Calculations on PtCuPS2 [Cmc2_1, orthorhombic] with DFT-r2SCAN yield a shear modulus (Hill average) of 55.29 GPa, a Young's modulus (Hill average) of 145.2 GPa, a Poisson's ratio (Hill average) of 0.313, a longitudinal speed of sound in a polycrystal of 5.356 km/s, a transverse speed of sound in a polycrystal of 2.793 km/s and an elastic Debye temperature of 364.9 K. With DFT-HSE06, we obtain for LaHfNbO6 [P312, trigonal] a volume of 14.2 Å³ per atom. Calculations on WRu8 [I4/mmm] with DFT-r2SCAN yield a density of states within about 0.2 eV of the Fermi level of 1.080 states/eV per atom, a shear modulus (Hill average) of 175.3 GPa, a Young's modulus (Hill average) of 447.0 GPa, an elastic constant C11 of 607.3 GPa, an elastic constant C12 of 131.3 GPa and an elastic constant C13 of 254.8 GPa. Calculations on InGaAlP3 [I4mm, tetragonal] with r²SCAN-L yield an energy of formation of -0.17 eV per atom. Calculations on Ag2CuAl3 [P4/mmm, tetragonal] with DFT-HSE06 yield a density of states within about 0.2 eV of the Fermi level of 0.296 states/eV per atom. With DFT (LDA), we obtain for HfZrSi2 [P4/mmm] (+3% uniaxial strain along [100], other dimensions held) a calculated band gap of 0.00 eV. With DFT-PBEsol, we obtain for Co8Mn3AlGa4 [Pm-3m, cubic] an energy of formation of -0.29 eV per atom. Calculations on CoIn2 [Fddd, orthorhombic] ([001] axis strained uniaxially by -0.75%) with AM05 yield a density of states within about 0.4 eV of the Fermi level of 0.944 states/eV per atom.